Computed values

Calculations on a film, in (0001) orientation, of dihafnium selenide (thickness ≈ 12 Å, Ti substituted for the outermost Hf) with r²SCAN+SOC yield a density of states within about 0.2 eV of the Fermi level of 0.520 states/eV per atom, a largest spin moment on one atom of 0.710 μB and a largest orbital moment on one atom, in size of 0.026 μB.